Simulation summary

## amorphous Ga-Zn oxide (Ga:Zn = 1:2), Zn atom (bonded to 4 O at 1.89 to 2.20 Å), defect-free, quenched sample 5
HSE06 on r2SCAN geometries results
remark: such values missed their lab check; a learned potential made the glass
⁶⁷Zn quadrupolar coupling constant C_Q: 30.1 MHz

## amorphous Ga-Zn-O with Ga:Zn = 1:5, Zn atom (bonded to 4 O; 3.88 Å from the defect) at an O vacancy (charge +2; the missing O was bonded to 4 Zn; nearest metals Zn at 2.3 Å, Zn at 2.4 Å, Zn at 2.6 Å, Zn at 3.3 Å and Zn at 3.4 Å)
r2SCAN results
remark: such values missed their lab check; a learned potential made the glass
⁶⁷Zn quadrupolar coupling constant C_Q: -22.9 MHz
ηQ: 0.82

## amorphous In-Zn-O with In:Zn = 1:5, Zn atom (bonded to 3 O and 1 H; to 4 O without the defect; 1.71 Å from the defect) at an O vacancy holding one H (charge +1; as H on metal; the missing O was bonded to 4 Zn; nearest metals Zn at 1.9 Å, Zn at 2.0 Å, Zn at 2.1 Å, Zn at 3.1 Å and Zn at 3.1 Å)
r2SCAN results
remark: such values missed their lab check; a learned potential made the glass; the sign means little, as η is near 1
⁶⁷Zn quadrupolar coupling constant C_Q: -12.5 MHz
ηQ: 0.97

## amorphous In-Zn-O with In:Zn = 1:2, Zn atom (bonded to 5 O; 3.80 Å from the defect) at an O vacancy (charge +2; the missing O was bonded to 2 In and 2 Zn; nearest metals In at 2.2 Å, Zn at 2.2 Å, In at 2.3 Å, Zn at 2.8 Å and Zn at 3.4 Å)
HSE06 on r2SCAN geometries results
remark: such values missed their lab check; a learned potential made the glass
⁶⁷Zn quadrupolar coupling constant C_Q: 25.9 MHz

## amorphous Ga-Zn-O with Ga:Zn = 1:1, Zn atom (bonded to 4 O; 3.89 Å from the defect) at interstitial H (charge -1; as a hydroxyl; nearest metals Ga at 2.3 Å, Zn at 2.4 Å, Zn at 2.6 Å, Zn at 2.7 Å and Zn at 2.9 Å)
LAK on r2SCAN geometries results
remark: such values missed their lab check; a learned potential made the glass; metals trap two of the electrons
⁶⁷Zn quadrupolar coupling constant C_Q: 24.5 MHz

## amorphous 1:4:1 indium-gallium-zinc oxide, Zn atom (neighbours O at 1.94, 2.01 and 2.03 Å; H at 1.62 Å; nearest metal Ga at 2.92 Å; 1.57 Å from the defect) at an O vacancy holding one H (charge +1; as H on metal; the missing O was bonded to 2 Ga and 1 Zn; nearest metals Zn at 1.6 Å, Ga at 1.7 Å, Ga at 3.1 Å, Ga at 3.1 Å and Ga at 3.3 Å)
r2SCAN results
remark: such values missed their lab check; a learned potential made the glass
⁶⁷Zn quadrupolar coupling constant C_Q: 19.5 MHz
ηQ: 0.41

## amorphous 1:3:6 indium-gallium-zinc oxide, Zn atom (bonded to 4 O at 1.94 to 2.08 Å), quenched, defect-free, sample ID 7
r2SCAN results
remark: such values missed their lab check; a learned potential made the glass
⁶⁷Zn quadrupolar coupling constant C_Q: 18.8 MHz
ηQ: 0.57

## amorphous 2:1:3 indium-gallium-zinc oxide, Zn atom (bonded to 4 O; to 5 O without the defect; 3.08 Å from the defect) at an O vacancy holding one H (charge -1; as H on metal; the missing O was bonded to 2 In and 2 Zn; nearest metals In at 2.2 Å, In at 2.3 Å, Zn at 2.4 Å, Ga at 2.9 Å and Zn at 3.0 Å)
HSE06 on r2SCAN geometries results
remark: such values missed their lab check; a learned potential made the glass; it may ionize in a larger cell; metals trap two of the electrons, and in HSE06 such forms are almost never as stable as charge +1
⁶⁷Zn quadrupolar coupling constant C_Q: -17.1 MHz